DFT results

r²SCAN gives SrZnMnSe₃ [Cmcm] a linear pressure coefficient of Eg of -36.3 meV/GPa, a calculated change in band gap per unit volumetric strain of 1.47 eV, a calculated derivative of the smallest direct gap with respect to ln V of 1.47 eV, a logarithmic volume derivative of the magnetic moment of 0.08 and a bulk modulus of 40.5 GPa. r2SCAN+U gives Ni₅O₆ [C2/m] a linear pressure coefficient of Eg of -4.8 meV/GPa, a calculated change in band gap per unit volumetric strain of 0.78 eV, a calculated derivative of the smallest direct gap with respect to ln V of 0.73 eV, a logarithmic volume derivative of the magnetic moment of 0.30 and a bulk modulus of 164 GPa. r²SCAN gives K₂ReF₈ [Pnma] a linear pressure coefficient of Eg of -12.0 meV/GPa, a calculated change in band gap per unit volumetric strain of 0.32 eV, a calculated derivative of the smallest direct gap with respect to ln V of 0.10 eV, a logarithmic volume derivative of the magnetic moment of 0.02 and a bulk modulus of 27.1 GPa. r2SCAN+rVV10 gives K₂CdZr(C₂O₄)₄·8H₂O [I4̄] a linear pressure coefficient of Eg of -14.2 meV/GPa, a calculated change in band gap per unit volumetric strain of 0.48 eV, a calculated derivative of the smallest direct gap with respect to ln V of 0.48 eV and a bulk modulus of 34.1 GPa. r2SCAN+rVV10 predicts that C₆H₆CuN₂O₄ [C2/c] has a linear pressure coefficient of Eg of -7.9 meV/GPa, a calculated change in band gap per unit volumetric strain of 0.18 eV, a calculated derivative of the smallest direct gap with respect to ln V of 0.21 eV, a logarithmic volume derivative of the magnetic moment of -0.03 and a bulk modulus of 23.4 GPa. r²SCAN gives MgV₃O₉ [C2/c] a linear pressure coefficient of Eg of 16.2 meV/GPa, a calculated change in band gap per unit volumetric strain of -0.44 eV, a calculated derivative of the smallest direct gap with respect to ln V of -0.51 eV, a logarithmic volume derivative of the magnetic moment of 0.16 and a bulk modulus of 26.9 GPa. r2SCAN+rVV10 gives Na₂SO₄·8H₂O [P1̄] a linear pressure coefficient of Eg of 184 meV/GPa, a calculated change in band gap per unit volumetric strain of -5.71 eV, a calculated derivative of the smallest direct gap with respect to ln V of -5.39 eV and a bulk modulus of 31.0 GPa. r2SCAN+rVV10 gives ErW(CN)8·4H2O [P4/nmm] (remark: 4f levels left out) a linear pressure coefficient of Eg of -29.0 meV/GPa, a calculated change in band gap per unit volumetric strain of 1.10 eV, a calculated derivative of the smallest direct gap with respect to ln V of 1.08 eV and a bulk modulus of 37.9 GPa. r2SCAN+U predicts that Ba₂VO₄ [P2₁/c] has a linear pressure coefficient of Eg of -1.0 meV/GPa, a calculated change in band gap per unit volumetric strain of 0.06 eV, a calculated derivative of the smallest direct gap with respect to ln V of -0.09 eV, a logarithmic volume derivative of the magnetic moment of 0.11 and a bulk modulus of 67.4 GPa. r2SCAN+rVV10 predicts that C8H4MnO4 [P2/c] has a linear pressure coefficient of Eg of -107 meV/GPa, a calculated change in band gap per unit volumetric strain of 2.01 eV, a calculated derivative of the smallest direct gap with respect to ln V of 1.94 eV, a logarithmic volume derivative of the magnetic moment of 0.02 and a bulk modulus of 18.8 GPa. r²SCAN predicts that Ca3Al2As4 [C2/c] has a linear pressure coefficient of Eg of -44.1 meV/GPa, a calculated change in band gap per unit volumetric strain of 2.37 eV, a calculated derivative of the smallest direct gap with respect to ln V of 2.37 eV and a bulk modulus of 53.7 GPa. r2SCAN+rVV10 gives Cs₂YbCl₄ [I4/mmm] a linear pressure coefficient of Eg of 124 meV/GPa, a calculated change in band gap per unit volumetric strain of -2.76 eV, a calculated derivative of the smallest direct gap with respect to ln V of -2.76 eV and a bulk modulus of 22.4 GPa. r²SCAN predicts that YBiO4 [P21/c] has a linear pressure coefficient of Eg of 21.9 meV/GPa, a calculated change in band gap per unit volumetric strain of -2.67 eV, a calculated derivative of the smallest direct gap with respect to ln V of -2.07 eV and a bulk modulus of 122 GPa. r²SCAN gives BaIr₄S₈ [C2/m] a linear pressure coefficient of Eg of 32.0 meV/GPa, a calculated change in band gap per unit volumetric strain of -3.75 eV, a calculated derivative of the smallest direct gap with respect to ln V of -2.97 eV and a bulk modulus of 117 GPa. r2SCAN+rVV10 predicts that Cd₄Te₃Se [Pmm2] has a linear pressure coefficient of Eg of 55.3 meV/GPa, a calculated change in band gap per unit volumetric strain of -2.49 eV, a calculated derivative of the smallest direct gap with respect to ln V of -2.49 eV and a bulk modulus of 45.0 GPa. r2SCAN+rVV10 predicts that Ba2AgAs [Fm-3m] has a linear pressure coefficient of Eg of -10.4 meV/GPa, a calculated change in band gap per unit volumetric strain of 0.39 eV, a calculated derivative of the smallest direct gap with respect to ln V of 0.85 eV and a bulk modulus of 37.0 GPa.